Computed values

| crystal | space group | case | theory | remark | result |
|---|---|---|---|---|---|
| Pb2Ti3O8 | C2/m | - | r²SCAN+rVV10 | - | exfoliation energy 34.7 meV/Å² |
| wolframite-type MgWO$_4$ | P2/c, no. 13 | - | DFT-HSE06 | - | lattice thermal conductivity in its best direction at 300 K by the Boltzmann equation in HSE06 9.00 W/(m K) |
| As1 Lu2 Te1 | R$\bar{3}$m, no. 166 | - | DFT-r2SCAN | - | volume 25 Å³ per atom |
| Hg1 Te3 Zn2 | Imm2, no. 44 | - | DFT-r2SCAN | - | density 6.46 g/cm³; energy above competing phases 6 meV/atom; cohesive energy 2.14 eV/atom |
| Ag2 Se4 Si1 Sr1 | I222, no. 23 | - | r²SCAN+rVV10 | - | shear modulus 17 GPa; Young's modulus 46 GPa |
| N3 Na3 W1 | Cc, no. 9 | - | DD-RSH-CAM with spin-orbit coupling | - | computed excess of the least direct gap over the band gap by DD-RSH-CAM 0.00 eV |
| N1 Pa1 | Fm$\bar{3}$m, no. 225 | - | r²SCAN+rVV10 | - | volume 15 Å³ per atom |
| Li3 Tb1 Te3 | R$\bar{3}$, no. 148 | - | DFT-r2SCAN | without LO-TO splitting | highest zone-center phonon frequency 338 cm⁻¹ |
| N1 Ta4 Zr1 | I4/mmm, no. 139 | spin-orbit: if heavy | the Boltzmann equation for a metal (on r²SCAN's electron-phonon coupling, with PBEsol's spin-orbit correction) | - | phonon-limited resistivity at 300 K in r2SCAN, with any correction for spin-orbit coupling 25.64 μΩ cm; phonon-limited resistivity at 300 K along the best direction in r2SCAN, with any correction for spin-orbit coupling 21.16 μΩ cm; ratio of the highest to the lowest resistivity by direction in r2SCAN, with any correction for spin-orbit coupling 2.10; mean free path of electrons at 300 K in r2SCAN, with any correction for spin-orbit coupling 3.8 nm; Drude lifetime of the electrons at 300 K in r2SCAN, with any correction for spin-orbit coupling 7.2 fs; resistivity at 300 K of a square wire 8 nm wide in r2SCAN, with any correction for spin-orbit coupling 29.4 μΩ cm |
| RaTaSe3 | P63/mmc | - | r²SCAN+rVV10 | - | formation energy -1.5 eV per atom |
| B1 Nd2 Pd4 Rh2 | P4/mmm, no. 123 | - | r²SCAN, with independent particles | - | film's extinction coefficient k at 365 nm 2.87; film's refractive index n at 365 nm 2.56 |
| Br6 Na2 Re1 | R$\bar{3}$, no. 148 | - | DFT-HSE06 | without spin-orbit coupling | least vertical distance from the electrons' band to the next, near its edge, in HSE06, up to 5 eV 0.02 eV; mean electron mass within the layers in HSE06 4.57 mₑ |